Simulation summary

crystal, space group, method, result
Ni9Cd2B9, Cmcm, r²SCAN, density 7.72 g/cm³; energy above competing phases 26 meV/atom; cohesive energy 5.18 eV/atom; states at Fermi level 0.30 per eV per atom
Li10MgCd2H16, R-3m, r²SCAN, binding energy of a hydrogen-like donor 88.08 meV; orbital radius of a hydrogen-like donor 7.1 Å; static permittivity that screens a point charge 11.2